Simulation summary

crystal & space group & case & theory & remark & result \\
\hline
an extra Cl atom in amorphous Mo2C & - & mean over cells, no tunneling & PBEsol + harmonic transition-state theory on rescaled r2SCAN geometries and vibrations & not checked against measurements; a site's energy may be too low, if the glass itself settled; a most stable site has a host atom moved to another place, and a lower one may have been missed; an unconverged hop may be higher; the glass itself settled at a site, which makes this unsure; mostly host atoms move at a saddle, so the prefactor is poor; for H in metallic glasses such barriers are mostly above the measured ones; a learned potential made the glass; may be off by several orders of magnitude & lg(D/(m²·s⁻¹)) at 25 °C -63.1; lg(D/(m²·s⁻¹)) at 100 °C -51.8; lg(D/(m²·s⁻¹)) at 400 °C -31.7 \\
IrO2 & P42/mnm & S migration by the interstitial mechanism, at rest S takes a site of O and pushes that atom out, in the fastest direction, along [001] & r2SCAN+rVV10 + harmonic transition-state theory on rescaled r2SCAN geometries and vibrations & not checked against measurements; most of the impurity would be trapped at vacancies, so a measured diffusivity would be lower & base-10 logarithm of the diffusivity D (m²/s) at 100 °C -24.5; base-10 logarithm of the diffusivity D (m²/s) at 400 °C -16.4; base-10 logarithm of the diffusivity D (m²/s) at 800 °C -12.6; diffusion activation energy Q (from the slope of the Arrhenius plot at 400 °C) 1.36 eV; common logarithm of the diffusion frequency factor D₀ in m²/s at 400 °C -6.2 \\
one additional O atom incorporated in an amorphous Ti42C17N41 matrix & - & ensemble average over cells, tunneling effects ignored & PBEsol + harmonic transition-state theory on rescaled r2SCAN geometries and vibrations & not checked against measurements; a most stable site has a host atom moved to another place, and a lower one may have been missed; an unconverged hop may be higher; a cell of the glass isn't fully settled; the settled glass's own saddles weren't calculated, which makes the barrier unsure; for H in metallic glasses such barriers are mostly above the measured ones; a learned potential made the glass; may be off by several orders of magnitude & lg(D/(m²·s⁻¹)) at 25 °C -62.2; lg(D/(m²·s⁻¹)) at 100 °C -51.1; lg(D/(m²·s⁻¹)) at 400 °C -31.3 \\
NiSi & #62 & C_i diffusion, direction of minimum diffusion coefficient: [010] & r2SCAN+rVV10 + harmonic transition-state theory on rescaled r2SCAN geometries and vibrations & not checked against measurements; one hop wasn't confirmed by a DFT saddle, so a barrier may be higher; reaching this path from the most stable site may cost more & base-10 logarithm of the diffusivity D (m²/s) at 100 °C -21.3; base-10 logarithm of the diffusivity D (m²/s) at 400 °C -14.6; base-10 logarithm of the diffusivity D (m²/s) at 800 °C -11.5; diffusion activation energy Q (from the slope of the Arrhenius plot at 400 °C) 1.12 eV; common logarithm of the diffusion frequency factor D₀ in m²/s at 400 °C -6.2 \\
TiSi & #62 & P_i diffusion, direction of minimum diffusion coefficient: [001] & r2SCAN + harmonic transition-state theory & not checked against measurements; most of the impurity would be trapped at vacancies, so a measured diffusivity would be lower & base-10 logarithm of the diffusivity D (m²/s) at 100 °C -36.0; base-10 logarithm of the diffusivity D (m²/s) at 400 °C -22.7; base-10 logarithm of the diffusivity D (m²/s) at 800 °C -16.6; diffusion activation energy Q (from the slope of the Arrhenius plot at 400 °C) 2.20 eV; common logarithm of the diffusion frequency factor D₀ in m²/s at 400 °C -6.2 \\
Al3Ni2 & #164 & Br_i diffusion, Br on the Ni site with that atom kicked out in the ground state, along the fastest diffusion direction, in the (001) plane & PBEsol + harmonic transition-state theory on rescaled r2SCAN geometries and vibrations & not checked against measurements; the lowest interstitial has a host atom off its site, which may take a high barrier to reach; one saddle of the network is mostly a move of host atoms, with an assumed prefactor; most of the impurity would be trapped at vacancies, so a measured diffusivity would be lower; reaching this path from the most stable site may cost more & base-10 logarithm of the diffusivity D (m²/s) at 100 °C -16.9; base-10 logarithm of the diffusivity D (m²/s) at 400 °C -12.6; base-10 logarithm of the diffusivity D (m²/s) at 800 °C -10.6; diffusion activation energy Q (from the slope of the Arrhenius plot at 400 °C) 0.71 eV; common logarithm of the diffusion frequency factor D₀ in m²/s at 400 °C -7.3 \\
TiRu & #221 & F_i diffusion & r2SCAN + harmonic transition-state theory & not checked against measurements; most of the impurity would be trapped at vacancies, so a measured diffusivity would be lower & base-10 logarithm of the diffusivity D (m²/s) at 100 °C -16.1; base-10 logarithm of the diffusivity D (m²/s) at 400 °C -12.3; base-10 logarithm of the diffusivity D (m²/s) at 800 °C -10.5; diffusion activation energy Q (from the slope of the Arrhenius plot at 400 °C) 0.64 eV; common logarithm of the diffusion frequency factor D₀ in m²/s at 400 °C -7.5 \\
an extra Ar atom in amorphous Ti37Al27C36 & - & mean over cells, no tunneling & r2SCAN + harmonic transition-state theory & not checked against measurements; a site's energy may be too low, if the glass itself settled; a saddle's energy may be too low, if the glass itself settled; a most stable site has a host atom moved to another place, and a lower one may have been missed; an unconverged hop may be higher; mostly host atoms move at a saddle, so the prefactor is poor; leaves out a cell with no converged saddle; for H in metallic glasses such barriers are mostly above the measured ones; a learned potential made the glass; may be off by several orders of magnitude & lg(D/(m²·s⁻¹)) at 25 °C -59.9; lg(D/(m²·s⁻¹)) at 100 °C -49.3; lg(D/(m²·s⁻¹)) at 400 °C -30.5 \\
TaN & #189 & F_i diffusion, F onto N site with N pushed out, along the fastest direction, D nearly isotropic & r2SCAN+rVV10 + harmonic transition-state theory on rescaled r2SCAN geometries and vibrations & not checked against measurements; a lower path may have been missed & base-10 logarithm of the diffusivity D (m²/s) at 100 °C -67.6; base-10 logarithm of the diffusivity D (m²/s) at 400 °C -40.0; base-10 logarithm of the diffusivity D (m²/s) at 800 °C -27.2; diffusion activation energy Q (from the slope of the Arrhenius plot at 400 °C) 4.59 eV; common logarithm of the diffusion frequency factor D₀ in m²/s at 400 °C -5.6 \\
ZrSi2 & #63 & P_i diffusion, P sitting on an Si site, Si displaced, lowest-diffusivity direction, parallel to [010] & r2SCAN + harmonic transition-state theory & not checked against measurements; one saddle of the network is mostly a move of host atoms, with an assumed prefactor; a lower path may have been missed; most of the impurity would be trapped at vacancies, so a measured diffusivity would be lower & base-10 logarithm of the diffusivity D (m²/s) at 100 °C -42.9; base-10 logarithm of the diffusivity D (m²/s) at 400 °C -26.8; base-10 logarithm of the diffusivity D (m²/s) at 800 °C -19.4; diffusion activation energy Q (from the slope of the Arrhenius plot at 400 °C) 2.66 eV; common logarithm of the diffusion frequency factor D₀ in m²/s at 400 °C -6.9 \\
HfB2 & P6/mmm & O migration by the interstitial mechanism, in the slowest direction, within the (001) plane & r2SCAN+rVV10 + harmonic transition-state theory on rescaled r2SCAN geometries and vibrations & not checked against measurements; most of the impurity would be trapped at vacancies, so a measured diffusivity would be lower & base-10 logarithm of the diffusivity D (m²/s) at 100 °C -20.8; base-10 logarithm of the diffusivity D (m²/s) at 400 °C -14.5; base-10 logarithm of the diffusivity D (m²/s) at 800 °C -11.6; diffusion activation energy Q (from the slope of the Arrhenius plot at 400 °C) 1.04 eV; common logarithm of the diffusion frequency factor D₀ in m²/s at 400 °C -6.7 \\
one additional O atom incorporated in an amorphous WN matrix & - & ensemble average over cells, tunneling effects ignored & RPBE + harmonic transition-state theory on rescaled r2SCAN geometries and vibrations & not checked against measurements; one hop may have a higher saddle; an unconverged hop may be higher; mostly host atoms move at a saddle, so the prefactor is poor; leaves out a cell with no converged saddle; for H in metallic glasses such barriers are mostly above the measured ones; a learned potential made the glass; may be off by several orders of magnitude & lg(D/(m²·s⁻¹)) at 25 °C -46.5; lg(D/(m²·s⁻¹)) at 100 °C -38.5; lg(D/(m²·s⁻¹)) at 400 °C -24.3 \\
CoSi & #198 & Cl_i diffusion & PBEsol + harmonic transition-state theory on rescaled r2SCAN geometries and vibrations & not checked against measurements; the small cell strains the interstitial, raising its energy; the small cell strains the saddle, raising its energy; one saddle of the network is mostly a move of host atoms, with an assumed prefactor; an unconverged hop may be higher; a lower path may have been missed; most of the impurity would be trapped at vacancies, so a measured diffusivity would be lower & base-10 logarithm of the diffusivity D (m²/s) at 100 °C -16.3; base-10 logarithm of the diffusivity D (m²/s) at 400 °C -12.3; base-10 logarithm of the diffusivity D (m²/s) at 800 °C -10.5; diffusion activation energy Q (from the slope of the Arrhenius plot at 400 °C) 0.66 eV; common logarithm of the diffusion frequency factor D₀ in m²/s at 400 °C -7.4 \\
VSi2 & P6222 & B migration by the interstitial mechanism, in the fastest direction, along [001] & r2SCAN+rVV10 + harmonic transition-state theory on rescaled r2SCAN geometries and vibrations & not checked against measurements; most of the impurity would be trapped at vacancies, so a measured diffusivity would be lower; reaching this path from the most stable site may cost more & base-10 logarithm of the diffusivity D (m²/s) at 100 °C -38.6; base-10 logarithm of the diffusivity D (m²/s) at 400 °C -23.9; base-10 logarithm of the diffusivity D (m²/s) at 800 °C -17.1; diffusion activation energy Q (from the slope of the Arrhenius plot at 400 °C) 2.44 eV; common logarithm of the diffusion frequency factor D₀ in m²/s at 400 °C -5.7 \\
Cu & #225 & Br_i diffusion, via a kick-out step in which Br replaces a lattice Cu atom & PBEsol + harmonic transition-state theory on rescaled r2SCAN geometries and vibrations & not checked against measurements; the small cell strains the interstitial, raising its energy; the small cell strains the saddle, raising its energy; one saddle of the network is mostly a move of host atoms, with an assumed prefactor; one hop wasn't confirmed by a DFT saddle, so a barrier may be higher; most of the impurity would be trapped at vacancies, so a measured diffusivity would be lower & base-10 logarithm of the diffusivity D (m²/s) at 100 °C -11.5; base-10 logarithm of the diffusivity D (m²/s) at 400 °C -9.8; base-10 logarithm of the diffusivity D (m²/s) at 800 °C -9.0; diffusion activation energy Q (from the slope of the Arrhenius plot at 400 °C) 0.27 eV; common logarithm of the diffusion frequency factor D₀ in m²/s at 400 °C -7.7 \\
one additional C atom incorporated in an amorphous Ti35Al15N50 matrix & - & ensemble average over cells, tunneling effects ignored & PBEsol + harmonic transition-state theory on rescaled r2SCAN geometries and vibrations & not checked against measurements; the glass itself settled at a saddle, which makes this unsure; a most stable site has a host atom moved to another place, and a lower one may have been missed; mostly host atoms move at a saddle, so the prefactor is poor; a site's energy may be too low, if the glass itself settled; an unconverged hop may be higher; the glass itself settled at a site, which makes this unsure; for H in metallic glasses such barriers are mostly above the measured ones; a learned potential made the glass; may be off by several orders of magnitude & lg(D/(m²·s⁻¹)) at 25 °C -58.8; lg(D/(m²·s⁻¹)) at 100 °C -48.3; lg(D/(m²·s⁻¹)) at 400 °C -29.8 \\